Computed values

## aqueous [Ru(C$_6$H$_5$N$_3$)$_2$(H$_2$O)$_4$]³⁺ ion, octahedral, doublet, ligand bound by 2 ring N, protonated at ring N ×2; ligand, in any protonation state: benzotriazole
B3LYP-D4/C-PCM with no outer waters results
O-H bond distance (most positive H): 0.973 angstrom
zero-point energy: 849.2 kJ mol⁻¹
coordination number of ruthenium: 6